Task: estimate the vdW-DF-cx result for titanium tantalum nitride (Ti₃TaN) (Pm3̄m, no. 221).
Answer: volume 14 Å³ per atom

Q: What does r²SCAN give for cobalt indium germanide (Co₄In₃Ge) (Pmmm, no. 47)?
A: The electronic DOS in a window of about ±0.4 eV centered on the Fermi energy is 0.543 states/eV per atom, the electron spin polarization in an energy window around E_F is -24.25 %, the max. Γ phonon freq. (computed cell) is 255.7 cm^-1 and the largest local magnetic moment (spin contribution) is 1.033 μ_B.

Task: estimate the r²SCAN result for Hf₂GeN (P6₃/mmc, no. 194) ((0001) biaxial strain, ε = +1.2%) (remark: doubtful).
Answer: E_strain 2.614 meV/atom

Task: estimate the r²SCAN result for Sc3In2GaN6 (P3m1) (+2.25% shear strain between [1-100] and [0001]).
Answer: ε_s 13

Task: estimate the r²SCAN result for Pb₅Si₂C (P3m1, no. 156).
Answer: volume 28 Å³ per atom

Task: estimate the PBEsol+SOC result for CaMgS2 (P4/mmm) (remark: without LO-TO splitting).
Answer: highest-frequency Γ mode without LO–TO splitting 322 cm^-1

Task: estimate the HSE result for LiSi₂P₃ (Imm2, no. 44) (applied [001]–[100] shear of +0.75%).
Answer: mean nearest-neighbor separation 2.247 Å, shortest center-to-vertex distance in the P coordination polyhedron 2.190 Å and distance from phosphorus to the furthest atom in its first coordination sphere 2.458 Å

Task: estimate the GGA-PBEsol result for MgZn₂Cd₃Se₃Te₃ (Cm, no. 8).
Answer: speed of sound (shear waves, polycrystal) 1.766 km/s and θ_D from the mean sound velocity 192.7 K

Task: estimate the PET-OMat-S (machine-learned potential) result for the Co-Li-Sn compound Co₂LiSn (Fm3̄m, no. 225) (keeping the Co₂FeSn lattice).
Answer: minimum optical phonon frequency ω_min at the Γ point (imaginary modes negative) 168.3 cm^-1

Task: estimate the M06-HF result for magnesium cadmium mercury telluride (MgCdHg₂Te₄) (Cm, no. 8).
Answer: computed bandgap 5.4 eV

Task: estimate the GGA-PBEsol result for Mg₃N₂ (magnesium nitride) (R3̄c, no. 167).
Answer: volume 12 Å³ per atom

Q: What does AM05 give for In₂AlGaNSb₃ (Pmm2, no. 25) (remark: doubtful: it includes the strain energy of another functional's geometry)?
A: The alloy formation enthalpy from the Pmm2 parent compounds In₂Al₂NSb₃ and In₂Ga₂NSb₃ is 40.41 meV/atom.

Q: What does GFN1-xTB (tight binding) give for gallium aluminum arsenide (Ga₂AlAs₃) (P3̄m1, no. 164)?
A: The bulk elastic modulus is 73 GPa.

Task: estimate the PBEsol+D3 result for indium antimonide (InSb₂) (P3̄m1, no. 164).
Answer: volume 27 Å³ per atom

Q: What does HISS+SOC give for the W-Mo-Ru-Ni compound WMoRuNi (Pmm2, no. 25)?
A: The electronic DOS in a window of about ±0.2 eV centered on the Fermi energy is 0.590 states/eV per atom and the mean Fermi velocity ⟨v_F⟩ is 4.384 10⁵ m/s.

Task: estimate the r²SCAN result for La₂GeCN₄F₂ (C2/m, no. 12).
Answer: density 5.127 g/cm^3, mean nearest-neighbor separation 1.877 Å, unit-cell edge length a 10.25 Å, b-axis length 3.746 Å, c lattice constant 7.726 Å and interaxial angle β in the conventional cell 94.37 °

Task: estimate the r²SCAN result for Cd3ZnSe4 (P-43m).
Answer: density 5.484 g/cm^3, mean nearest-neighbor separation 2.541 Å, unit-cell edge length a 6.014 Å and Se-site bond length averaged over the 4 nearest neighbours 2.606 Å

Task: estimate the r2SCAN+D3(BJ) result for Sn₃S₅Se (P31m, no. 157) (+1.5% biaxial (0001) strain at constant perpendicular cell length).
Answer: E_strain 5.264 meV/atom and avg. in-plane stress (+ = tension) 2.301 GPa

Q: What does WC give for manganese cadmium chloride (MnCdCl₂) (C2/m, no. 12)?
A: The volume is 22 Å³ per atom.

Q: What does HSE give for CuAgGaBO4 (I-4) (remark: doubtful: the cell and its end members may not have kept one structure)?
A: The alloy formation enthalpy from the I4̄ parent compounds Ag₂GaBO₄ and Cu₂GaBO₄ is 6.666 meV/atom.

Q: What does GGA-PBEsol give for strontium copper oxide (Sr₂CuO₄) (I4/mmm, no. 139) (8 GPa) (remark: without LO-TO splitting)?
A: The highest-frequency Γ mode without LO–TO splitting is 638 cm^-1.

Task: estimate the HISS result for hafnium germanide (Hf₂Ge) (I4/mcm, no. 140) ((001) biaxial strain, ε = -1%) (remark: without LO-TO splitting).
Answer: highest-frequency Γ mode without LO–TO splitting 257 cm^-1

Task: estimate the HISS+SOC result for W2Nb (Cmcm).
Answer: volume 16 Å³ per atom

Q: What does GGA-PBEsol give for WS₃ (tungsten trisulfide) (P2₁/c, no. 14)?
A: The ΔE_f is -0.4 eV per atom.